First-principles data

Compound	Symmetry	Functional	Remark	Magnetic moment [μB per atom]
pseudobrookite Fe2TiO5	-	DFT-r2SCAN	-	0.00
Co1 Mn1 S2	R3m	DFT-r2SCAN	-	0.00
HoGaBr6	C2/m	r²SCAN+rVV10	4f moments left out	0.00
Ge1 Se3	Pna21	r²SCAN+rVV10	-	0.00
Be4 Fe8 Re3 Sc1	Pm-3m	DFT-r2SCAN	-	0.00
Al2 As1 Mg1 Sb1 Se4	P3m1	vdW-DF3-opt2	-	0.00
F1 O3 Sr1 V1	Pnma	r²SCAN+rVV10	-	0.00
Mg2 O4 Ru1	Imma	DFT-r2SCAN	-	0.00
MgInN	P-3m1	DFT-r2SCAN	-	0.00
Al1 N3 W1	R-3	DFT-r2SCAN	-	0.00
Ni1 O4 Ta1	I41md	r²SCAN+U	-	0.17
Cr1 O5 P1	P42/mbc	r²SCAN+U	-	0.00